Simulation summary

r2SCAN + spin-orbit coupling gives electron transport in Ir6Sn5B2 in P-62m (remark: The undoped crystal's own electrons and holes change the coefficient by 10 μV/K or more up to 10²¹ per cm³ at 300 K, up to 10²¹ at 600 K and up to 10²¹ at 900 K, and the second set's often at heavier doping and lower temperature too. Those values, of which some even have their sign reversed, hang on the overlap, and on giving electrons and holes the same relaxation time. r2SCAN can close a real gap. HSE06 gives these bands no gap) a Seebeck coefficient (1e+18 cm⁻³ doping, 600 K) of 1 μV K⁻¹, a Seebeck coefficient (1e+19 cm⁻³ doping, 600 K) of 1 μV K⁻¹, a Seebeck coefficient (1e+20 cm⁻³ doping, 600 K) of 0 μV K⁻¹ and a Seebeck coefficient (1e+21 cm⁻³ doping, 600 K) of 0 μV K⁻¹. HSE06 + spin-orbit coupling predicts that electron transport in Ag2SnSiTe4 in Fmm2 has a Seebeck coefficient (1e+18 cm⁻³ doping, 600 K) of -401 μV K⁻¹, a Seebeck coefficient (1e+19 cm⁻³ doping, 600 K) of -215 μV K⁻¹ and a Seebeck coefficient (1e+20 cm⁻³ doping, 600 K) of -104 μV K⁻¹. r2SCAN + spin-orbit coupling gives valence-band holes in La2AgGaS5 in Cmc2_1 (remark: The undoped crystal's own electrons and holes change the coefficient by 10 μV/K or more up to 10¹⁸ per cm³ at 900 K, and the second set's often at heavier doping and lower temperature too. Those values hang on the gap, and on giving electrons and holes the same relaxation time. r2SCAN usually makes a gap too narrow. HSE06 gives these bands a gap of 2.11 eV) a Seebeck coefficient (1e+18 cm⁻³ doping, 600 K) of 794 μV K⁻¹, a Seebeck coefficient (1e+19 cm⁻³ doping, 600 K) of 596 μV K⁻¹, a Seebeck coefficient (1e+20 cm⁻³ doping, 600 K) of 398 μV K⁻¹ and a Seebeck coefficient (1e+21 cm⁻³ doping, 600 K) of 204 μV K⁻¹. r2SCAN + spin-orbit coupling predicts that valence-band holes in K(NH3)2NH2 in C222_1 (remark: The holes are so heavy that they may hop rather than move in bands, which the calculation assumes) has a Seebeck coefficient (1e+18 cm⁻³ doping, 600 K) of 809 μV K⁻¹, a Seebeck coefficient (1e+19 cm⁻³ doping, 600 K) of 611 μV K⁻¹, a Seebeck coefficient (1e+20 cm⁻³ doping, 600 K) of 412 μV K⁻¹ and a Seebeck coefficient (1e+21 cm⁻³ doping, 600 K) of 213 μV K⁻¹.